Calculated properties

Ta<sub>3</sub>NbVN<sub>5</sub> (P3m1, no. 156) / DFT (PBEsol) / elastic modulus C<sub>33</sub>: 854.0 GPa / elastic modulus C<sub>44</sub>: 244.1 GPa / Poisson's ratio (Hill): 0.215 / v<sub>L</sub> (polycrystal): 7.450 km s⁻¹ / transverse elastic wave velocity in the polycrystal: 4.490 km s⁻¹ / θ<sub>D</sub> from elastic constants: 681.0 K
Hf<sub>4</sub>PdAl (I422, no. 97) / r2SCAN meta-GGA / elastic modulus C<sub>33</sub>: 160.6 GPa / elastic modulus C<sub>44</sub>: 36.85 GPa / Poisson's ratio (Hill): 0.412 / v<sub>L</sub> (polycrystal): 3.673 km s⁻¹ / transverse elastic wave velocity in the polycrystal: 1.418 km s⁻¹ / θ<sub>D</sub> from elastic constants: 177.0 K